{"compound": "Nb₄AuSiC₂", "space_group": "P6̄m2, hexagonal", "system": "N_C defect, 1/8 substitution", "method": "AM05", "density of states within about 0.4 eV of the Fermi level [states/eV per atom]": 0.493}
{"compound": "Ti2TaRh3", "space_group": "P4/mmm", "system": "neutral Ta-on-Rh antisite (next to 4 Rh, 4 Ta and 4 Ti), 24-atom cell", "method": "vdW-DF3-opt2", "density of states within about 0.4 eV of the Fermi level [states/eV per atom]": 0.975}